With r2SCAN, we obtain for interstitial H in ZnTe (F-43m) (charge -1) a distance between H and its 2 nearest Zn neighbours of 1.71 Å, a 3rd to 4th shortest H–Zn interatomic distance of 2.80 Å, a distance between H and its 4 nearest Te neighbours of 3.14 Å, a H–Te distance (5th nearest Te atom) of 3.15 Å and a H–Te distance (6th nearest Te atom) of 3.16 Å.